First-principles data

We ran rev-vdW-DF2 on Bi2Sb2SeTe5 (Cm) (+4.5% [100]/[010] shear strain) and found that its energy relative to the unstrained structure is 5.578 meV atom⁻¹ and its shear stress is 1.204 GPa.
We ran EAM (force field) on Pd2Ta3 (I4/mmm) (+1.5% isotropic strain within the (100) plane) and found that its energy relative to the unstrained structure is 2.962 meV atom⁻¹ and its avg. in-plane stress (+ = tension) is 1.821 GPa.
We ran r2SCAN on AlGa4InN6 (Cmmm) (-1.6% uniaxial strain parallel to [001]) and found that its energy relative to the unstrained structure is 2.018 meV atom⁻¹ and its uniaxial stress (tension positive) is -4.188 GPa.
When MoSe4Te4W3 (Cm) (+1% uniaxial strain parallel to [100]) is calculated with r2SCAN+D3(BJ), the energy relative to the unstrained structure is 0.234 meV atom⁻¹ and the uniaxial stress (tension positive) is 0.403 GPa.
We ran MACE-MPA-0 (machine-learned potential) on AgCa2S4Sc (P2/m) (-1.2% uniaxial strain parallel to [100]) and found that its energy relative to the unstrained structure is 0.776 meV atom⁻¹ and its uniaxial stress (tension positive) is -0.969 GPa.
We ran MACE-MPA-0+D3(BJ) (machine-learned potential) on Ga3In5SSe7 (P3m1) (+1.6% isotropic strain within the (0001) plane) and found that its energy relative to the unstrained structure is 4.118 meV atom⁻¹ and its avg. in-plane stress (+ = tension) is 1.437 GPa.
When Ge2InMgPd8Pt2 (I4/mmm) (+1.2% isotropic strain within the (001) plane) is calculated with SevenNet-l3i5 (machine-learned potential), the energy relative to the unstrained structure is 1.657 meV atom⁻¹ and the avg. in-plane stress (+ = tension) is 1.304 GPa.
When Al2As3In2N (Amm2) (+6.75% [100]/[001] shear strain) is calculated with PET-OMat-S (machine-learned potential), the energy relative to the unstrained structure is 12.27 meV atom⁻¹ and the shear stress is 2.458 GPa.